Compound  Functional  Remark  Valence offset (film less substrate) [eV]  Conduction offset (film less substrate) [eV]
Gd2Ti2O7(100) on a BaBr2(100) substrate  r2SCAN+rVV10 with HSE06 band edges  4f levels left out  0.55  -0.15